First-principles data

At the r2SCAN level, NiAs-type NbS (+1% uniaxial strain along [1-100]) shows a lowest ω_opt(Γ) (< 0 if imaginary) of 143.4 cm-1. At the rVV10 level, Se2 Ti3 [#139] (remark: without LO-TO splitting) shows a highest Γ-point phonon frequency of 312 cm-1. According to MEAM (force field), C1 Si5 [#156] (at 6 GPa) (remark: without LO-TO splitting) has a highest Γ-point phonon frequency of 861 cm-1. At the PBEsol+DMFT level, Mn1 O3 Sr2 [#71] shows a maximum PM-phase persistent d-shell moment of 4.571 Bohr magnetons and a maximum short-time (τ = 0) d-shell moment of 4.615 Bohr magnetons. At the MACE-MPA-0 (machine-learned potential) level, Ta2Ti2Ru [I4/mmm] shows a volume per atom of 16.7 Å3/atom. At the PET-OMat-S (machine-learned potential) level, Hg3SSeTe [Imm2] shows an enthalpy of formation of -0.14 eV/atom. According to MN15-L, Be1 Cd1 Se4 Zn2 [#111] has an orientationally averaged effective hole mass (harmonic average) of 0.362 mₑ. At the r2SCAN level, Ba1 Ga3 Zn1 [#119] shows an enthalpy of formation of -0.46 eV/atom. At the G0W0+BSE level, Ca3 S2 Se1 [#71] shows a binding energy of the first direct exciton of 0.377 eV, a lowest optically allowed excitonic transition energy of 4.277 eV and a n at 589 nm including e–h interaction of 2.234. At the r2SCAN level, Rh5 Sb3 [#65] shows an enthalpy of formation of -0.24 eV/atom. According to LDA, NaCdPSe4 [I-4] (on the lattice of NaCdPS4) has a computed energy band gap of 1.55 eV. At the HSE06 level, Au6 Li1 Pd1 [#139] shows a density of electronic states g(E) within roughly 0.2 eV on either side of the Fermi level of 0.233 states/eV per atom. According to r²SCAN+rVV10, ordered Hf0.2Zr0.8Se2 [#164] has a lowest ω_opt(Γ) (< 0 if imaginary) of 13.64 cm-1. According to r2SCAN, Al2 Co1 Pt1 [#26] has a computed energy band gap of 0.00 eV. At the r2SCAN level, Mg2 Te3 Zn1 [#193] shows a mass density of 4.959 g/cm3, a mean nearest-neighbour (NN) spacing of 2.699 Å, an a-axis lattice constant of 7.319 Å, a unit-cell parameter c of 7.173 Å and a mean distance between the Te site and its first-shell neighbors of 2.558 Å. At the PET-OMat-S (machine-learned potential) level, Br1 Mg1 S2 Sb1 [#12] shows a bulk modulus of 29 GPa.